First-principles data

When Hf$_{2}$V$_{2}$CN$_{2}$ in Imm2 is calculated with GGA-PBEsol, the volume is 11.5 A^3/atom.
We ran GGA-PBEsol on HfZrAu$_{2}$ in P4mm and found that its volume is 19.1 A^3/atom.